Simulation summary

When the reaction Ru(chd)(CO)3 → Ru(chd)(CO)2* + CO* (Ru(chd)(CO)3 = tricarbonyl(1,3-cyclohexadiene)ruthenium) at a full inhibitor layer of 3-hexyne (bound by hexyne → C6H9* + ½ H2; 3.2 per nm²) on clean (0001) facet of Ru (supercell area of 1.57 nm²) is calculated with r2SCAN+rVV10 (remark: not checked against measurements; a higher saddle may lie on the way; from a constrained structure, not a true saddle), the transition-state energy (relative to the separated reactants) is 0.97 eV, the activation barrier (from the adsorbed state) is 1.50 eV and the shift of the transition-state energy by the inhibitor (inhibited less uninhibited surface, each at its best site) is 5.03 eV.
When the reaction O-H* + Ru(chd)(CO)3 → O-Ru(CO)3(chd·H)* (Ru(chd)(CO)3 = tricarbonyl(1,3-cyclohexadiene)ruthenium) at a full inhibitor layer of bis(dimethylamino)dimethylsilane (bound by SiMe2(NMe2)2 + H* → SiC4H12N* + C2H7N; 2.1 per nm²) on amorphous SiO<sub>2</sub> with 4.1 OH per 100 Å² of surface (supercell area of 1.45 nm²) is calculated with ωB97M-V//r2SCAN+rVV10 (remark: not checked against measurements; from a constrained structure, not a true saddle; one patch of a glass that a learned potential made; the slab has a lower form), the transition-state energy (relative to the separated reactants) is 3.70 eV, the activation barrier (from the adsorbed state) is 4.51 eV and the shift of the transition-state energy by the inhibitor (inhibited less uninhibited surface, each at its best site) is 3.80 eV.
When the reaction O-H* + MoO2Cl2 → O-MoO2Cl* + HCl at a full inhibitor layer of tris(dimethylamino)(methyl)silane (bound by SiMe(NMe2)3 + H* → SiC5H15N2* + C2H7N; 1.8 per nm²) on amorphous Al<sub>2</sub>O<sub>3</sub> with 7.2 OH per 100 Å² of surface (supercell area of 1.11 nm²) is calculated with optB88-vdW//r2SCAN+rVV10 (remark: not checked against measurements; one patch of a glass that a learned potential made; other bonds change too; the slab has a lower form), the transition-state energy (relative to the separated reactants) is -0.12 eV, the activation barrier (from the adsorbed state) is 1.16 eV, the reaction energy (from the separated reactants to the adsorbed products) is -0.54 eV and the reaction energy (from the separated reactants to the separated products) is -0.18 eV.
When the reaction [C2H5O]* + HfCp(NMe2)3 → NMe2* + [C2H5O]Hf(C5H5)(NMe2)2 (HfCp(NMe2)3 = (cyclopentadienyl)tris(dimethylamido)hafnium) at a full inhibitor layer of ethanol (bound by EtOH → C2H5O* + ½ H2; 6.7 per nm²), less one molecule per cell, on clean (110) facet of W (supercell area of 1.48 nm²) is calculated with r2SCAN+rVV10 (remark: not checked against measurements; a structure isn't fully relaxed; from a constrained structure, not a true saddle; the reference layer relaxed to a lower form), the transition-state energy (relative to the separated reactants) is 3.18 eV and the activation barrier (from the adsorbed state) is 3.98 eV.
When the reaction N-H* + HfCl4 → N-HfCl3* + HCl at a full inhibitor layer of HCOOH (bound by HCOOH + NH2* → CHO2* + NH3; 4.3 per nm²), less one molecule per cell, on non-crystalline Si<sub>3</sub>N<sub>4</sub> with 4.3 surface NH<sub>2</sub> and 4.3 surface NH per square nanometer (supercell area of 1.16 nm²) is calculated with optB88-vdW//r2SCAN+rVV10 (remark: not checked against measurements; its edge-sharing tetrahedra may be unusually reactive; one patch of a glass that a learned potential made; the slab has a lower form), the transition-state energy (relative to the separated reactants) is -0.01 eV, the activation barrier (from the adsorbed state) is 1.49 eV, the shift of the transition-state energy by the inhibitor (inhibited less uninhibited surface, each at its best site) is 1.21 eV, the reaction energy (from the separated reactants to the adsorbed products) is -0.22 eV and the reaction energy (from the separated reactants to the separated products) is 0.31 eV.
When the reaction MoOCl4 → MoCl4* + O* at a full inhibitor layer of 3-hexyne (bound by hexyne → C6H9* + ½ H2; 3.3 per nm²) on clean (110) facet of Mo (supercell area of 1.54 nm²) is calculated with r2SCAN+rVV10 (remark: not checked against measurements; from a constrained structure, not a true saddle), the transition-state energy (relative to the separated reactants) is -2.34 eV and the shift of the transition-state energy by the inhibitor (inhibited less uninhibited surface, each at its best site) is 3.94 eV.
We ran r2SCAN+rVV10 on the reaction O-H* + Ru(EtCp)2 → O-Ru(EtCp)* + EtCpH (Ru(EtCp)2 = bis(ethylcyclopentadienyl)ruthenium) at a full inhibitor layer of trimethoxy(propyl)silane (bound by Si(nPr)(OMe)3 + H* → SiC5H13O2* + CH4O; 2.5 per nm²), less one molecule per cell, on amorphous HfO<sub>2</sub> with 6.7 OH per 100 Å² of surface (supercell area of 1.19 nm²) (remark: not checked against measurements; a surface atom is drawn up, over an unknown barrier; an unconfirmed saddle; one patch of a glass that a learned potential made) and found that its transition-state energy (relative to the separated reactants) is 2.27 eV, its activation barrier (from the adsorbed state) is 3.29 eV and its shift of the transition-state energy by the inhibitor (inhibited less uninhibited surface, each at its best site) is 1.60 eV.